DFT results

CsCl-type VTc | DFT (r2SCAN) | interband ε2 (3 eV): 32 | interband ε2 (5 eV): 15
monoclinic Sc₂Ir₂GaAl₃ (Cm) | DFT (r2SCAN) | interband ε2 (3 eV): 13 | interband ε2 (5 eV): 7.8
monoclinic Sc₅ZrAs₆ (C2/m) | DFT (r2SCAN) | interband ε2 (3 eV): 12 | interband ε2 (5 eV): 9.3
rhombohedral Zr₂BSe (R3̄m) | DFT (r2SCAN) | interband ε2 (0.5 eV): 0.09 | interband ε2 (0.75 eV): 3.3 | interband ε2 (1 eV): 5.5 | interband ε2 (1.25 eV): 5.7 | interband ε2 (1.5 eV): 7.9 | interband ε2 (2 eV): 10